DFT results

r2SCAN run on tetragonal Co-Pt compound Co2Pt3 in I4/mmm finished: elongation of the equilibrium shape = 1, flatness of the equilibrium shape = 1.22, mean surface energy of the equilibrium shape = 1.84 J/m², formation energy of a 5 nm particle = 0.061 eV per atom, sphericity of the equilibrium shape = 0.92
r2SCAN run on TiAl3-type Pd3Tl in I4/mmm, (100) surface finished: work function = 4.58 eV
r2SCAN run on TiNb4In in Amm2 finished: volume = 18.3 Å³/atom
r2SCAN run on Dy2InGe2 in P4/mbm, (301) surface finished: work function = 3.84 eV
r2SCAN run on tetragonal Nb-Mo compound Nb5Mo3 in P4/mmm finished: volume = 17.0 Å³/atom
r2SCAN run on NiInO3 in Pnma finished: elongation of the equilibrium shape = 1.01, flatness of the equilibrium shape = 1.16, mean surface energy of the equilibrium shape = 1.331 J/m², formation energy of a 5 nm particle = -1.305 eV per atom, sphericity of the equilibrium shape = 0.92
r2SCAN run on trigonal Fe-Cu-Al compound FeCu3Al6 in P3m1 finished: root-mean-square Fermi velocity = 5.27 10⁵ m/s, plasma frequency along a = 4.09 eV, plasma frequency along b = 4.09 eV, plasma frequency along c = 1.83 eV
r2SCAN+U (on a learned potential's structures, which DFT didn't relax again where its forces were small, with any size correction from that potential's own relaxations) run on namansilite (NaMnSi2O6) finished: migration barrier for interstitial Cu along the easiest path = 0.681 eV
HSE06 run on tetragonal NaMgAs (sodium magnesium arsenide) in P4/nmm finished: computed band gap = 1.86 eV
r2SCAN run on tetragonal Ti-Mn-Ag compound Ti5Mn4Ag in P4/mmm (remark: the magnetic order is undecided) finished: largest atomic moment = 2.28 μB, magnetisation = 0.17 T, size of the spin polarisation at Fermi level = 47 %, lead of parallel spins over the best other order = -17 meV per magnetic atom
r2SCAN run on ErNb2Fe9 in R-3m (remark: 4f moments left out) finished: largest atomic moment = 2.67 μB, magnetisation = 1.27 T, size of the spin polarisation at Fermi level = 11 %, lead of parallel spins over the best other order = 34 meV per magnetic atom
r2SCAN+rVV10, harmonic run on hexagonal Au-Cd compound AuCd3 in P6_3cm finished: lowest optical phonon at Γ (negative if imaginary) by r2SCAN = -14 cm⁻¹, highest phonon at Γ without the LO shift by r2SCAN = 163 cm⁻¹, lowest phonon among the waves that double the cell (negative if imaginary) by r2SCAN = -2 cm⁻¹, most imaginary phonon (negative, or 0 if there is none) by r2SCAN = -14 cm⁻¹, top of the phonon spectrum by r2SCAN = 167 cm⁻¹
r2SCAN+rVV10 run on CaMgSi in Pnma, (101) surface finished: surface energy = 1.02 J/m2
LDA run on Ga2SnTe in I-42d finished: density = 5.60 g/cm³, energy above competing phases = 49 meV/atom, states at Fermi level = 0.00 per eV per atom
r2SCAN+rVV10 run on YScO3 in Pnma finished: volume = 12.2 Å³/atom
r2SCAN run on rhombohedral Ti5CN4 in R-3m, neutral N vacancy (V_N) finished: change of the net moment by a vacancy = 0.00 μB